{"formula": "near-interface V_O in a SiO2/Si3N4 stack", "case": "at a depth of 4.1 Å in amorphous SiO2 from interface 2, 2-fold coordinated by Si", "xc": "TASK", "remark": "one site in one model; includes a wider rearrangement of the stack; not converged with the cell's size; the same calculation in HSE06 missed its lab check", "defect level (-1/-2) above E_V of a-Si3N4 [eV]": 1.35}